DFT results

HSEsol gives KHgP (P6_3/mmc) a magnetic moment of 0.00 μB/atom.
DFT (r2SCAN) gives Ta6CN2 (P-3m1) a magnetic moment of 0.00 μB/atom.
DFT (r2SCAN) predicts that LiCoSn4 (I4/mcm) has a bulk modulus of 63 GPa.
r2SCAN+rVV10 gives KNaAs2Te2O12 (P312) a density of 4.59 g/cm³, an energy above competing phases of 1 meV/atom and a cohesive energy of 4.08 eV/atom.
DFT (PBE) predicts that KCaP (P4/nmm) has a calculated least direct gap of 1.80 eV.
DFT (r2SCAN) predicts that chalcopyrite TlCuS2 (I-42d) has a shear modulus of 23 GPa and a Young's modulus of 62 GPa.
r2SCAN+D4 gives NbOCl3 (P4_2nm) a density of 3.04 g/cm³ and an energy above competing phases of -21 meV/atom. Experiment gives NbOCl3 (P42/mnm) a density of 3.05 g/cm³.
DFT (PBEsol) gives Eu2O2Se (P-3m1) an energy to lift an f electron into the empty bands, in the Hubbard-I limit of 7.9 eV.